DFT results

According to r²SCAN, BaGeOF4 in Pbcm has an electronic permittivity of 2.55, an ionic permittivity of 7.07, a refractive index of 1.60, a birefringence of 0.032, a reflectance below the gap of 0.053 and an electronic polarisability of 7.67 Å³ per formula unit.